Calculations on TiNiSb in F-43m with HSE06+D3 yield a spin magnetic moment of Ti of 0.66 Bohr magnetons.
Calculations on Ti4Ni2O in Fd-3m with r2SCAN+D3 yield a spin magnetic moment of Ti of 0.39 Bohr magnetons and a spin magnetic moment of Ni of 0.35 Bohr magnetons.